First-principles data

Task: estimate the r2SCAN+rVV10//rev-vdW-DF2 result for SiH3 on Mo(321) with 3.6 preadsorbed N(CH3)2 per nm² (1.11 nm² cell) (remark: the same calculation in rev-vdW-DF2 missed its lab check on clean surfaces; an adsorbed state may be short-lived).
Answer: reaction energy of formation from gaseous SiH4 and gaseous H2 -1.94 eV and change in E_ads with respect to the pristine surface (positive = less strongly bound) 0.80 eV